DFT results

Crystal & Space group & System & Theory & Remark & Result \\
\hline
reaction 2 RhH(PF3)4(g) + 9 Al(CH3)3(g) + 7/2 H2(g) → Rh2Al9(s) + 8 PF3(g) + 18 CH3(g) + 9 CH4(g) & - & - & ωB97M-V with measured sublimation enthalpies and rev-vdW-DF2's formation energy of the solid & this method missed its lab check & ΔrH(298 K) 24.43 eV \\
the reactant complex of the gas-phase ligand exchange AlH(CH3)2 + Al(C2H5)3 → Al(C2H5)(CH3)2 + AlH(C2H5)2 & - & singlet & ωB97X-D3(BJ) & - & entropy difference ΔS vs. free reactants (298 K, 1 bar) -205.5 J/(mol K); additional inter-reactant Al–Al bond distance 2.54 Å; additional inter-reactant Al–Al bond order (Mayer) 0.21; r(C–Al) for the extra bond linking the two reactants 2.13 Å; MBO(C–Al) for the additional bond between reactants 1 and 2 0.62; Hirshfeld charge of the first reactant fragment -0.02 e \\
free-standing monolayer 1T-PtSe2 & - & - & dielectric-dependent range-separated hybrid r2SCAN & such values missed their lab check & E_VBM − E_vac -6.44 eV \\
wurtzite Ga₀.₇₅Sc₀.₂₅N doped with 12.5% Gd on the cation sites & - & σ = 0, monodomain, single SQS configuration, Ga₃₀Sc₁₂Gd₆N₄₈ & HSE06 & not checked against measurements & elastic constant C11 257 GPa; elastic constant C12 136 GPa; elastic constant C13 118 GPa; elastic constant C33 207 GPa; elastic constant C44 76 GPa \\
reaction Mo(PhMe)2(g) + 3 NH3(g) → Mo(s) + 11/2 C2H4(g) + 3 HCN(g) & - & - & optB88-vdW//rev-vdW-DF2 & this method missed its lab check, putting depositions too far uphill & reaction energy from total electronic energies 6.98 eV; ΔG_rxn (200 °C, each gas at 1 bar) 2.55 eV; ΔG_rxn (300 °C, each gas at 1 bar) 1.73 eV; ΔG_rxn (400 °C, each gas at 1 bar) 0.93 eV \\
Pt2Si & I4/mmm & (211) surface, outer planes as cut: Si/Pt/Pt/Si at depths of 0.0/0.4/1.3/1.7 Å, axes: 4.0 × 4.0 × 6.0 Å & optB88-vdW//rev-vdW-DF2 & not checked against measurements & γ_surf (at mid-range chemical potentials) 1.8 J/m² \\
a-InGaZnO (In:Ga:Zn = 1:2:1) & - & O atom (bonded to 2 In and 1 Ga at 1.83 to 2.20 Å), defect-free, melt-quenched sample 3 & r2SCAN with semicore states & such values missed their lab check; a learned potential made the glass & ¹⁷O quadrupole coupling constant (C_Q) 4.25 MHz \\
the aqueous equilibrium [Co(H2O)6]³⁺ + CH2N5⁻ ⇌ [Co(CH2N5)(H2O)5]²⁺ + H2O & - & ligand, in any protonation state: 5-aminotetrazolate & ωB97M-V/SMD//B3LYP-D4 with 12 explicit outer waters & this method missed its lab check; the method's mean absolute error on like measurements is 1.8 log units; a ligand is largely a radical, so the oxidation state is only formal & log10 of the stability constant at 25 °C 10.9; standard molar Gibbs energy of reaction at 25 °C -62.5 kJ/mol \\